First-principles data

DFT-LDA predicts that monoclinic SnReSe₄ (space group P2/m, No. 10) has a magnetic moment of 0.00 μB per atom.

DFT (PBE) gives rhombohedral AgCu₂Al₂ (space group R3m, No. 160) a lattice constant a of 2.828 Å, a lattice constant c of 31.84 Å, a density of 6.526 g/cm³ and a mean distance to the nearest neighbour of 2.628 Å.

PET-MAD-S 1.6+D3(BJ) (machine-learned potential) predicts that monoclinic HfPtS₄ (space group P2/m, No. 10) (+3% uniaxial strain along [100], other dimensions held) has an energy relative to the unstrained cell of 1.820 meV/atom and a uniaxial stress, positive in tension of 0.840 GPa.

DFT (PBEsol) gives an ultrathin sheet of ordered HfPtSe₁.₅S₂.₅ (+0.75% biaxial strain in its plane) an ionization energy of 5.73 eV.

PET-OMAD-S (machine-learned potential) gives trigonal NbTa₅C₆ (space group P3̄m1, No. 164) (remark: without LO-TO splitting) a highest zone-center phonon of 696 cm⁻¹.

PET-MAD-S 1.6+D3(BJ) (machine-learned potential) predicts that cubic ordered Ga₀.₇₅Al₀.₂₅N (space group P4̄3m, No. 215) (+0.8% biaxial strain in the (001) plane) (remark: without LO-TO splitting) has a highest zone-center phonon of 711 cm⁻¹.

DFT (PBE) predicts that orthorhombic WTi₃Si₄ (space group Pmm2, No. 25) (+1% biaxial strain in the (001) plane) has a volume of 15.1 Å³ per atom.

DFT (PBEsol) predicts that monoclinic Ga₂AlBN₄ (space group Cm, No. 8) has a lowest optical phonon at the zone centre (negative if imaginary) of 143.3 cm⁻¹, a mean electronic relative permittivity of 5.500 and a long-wavelength refractive index (mean over directions) of 2.345.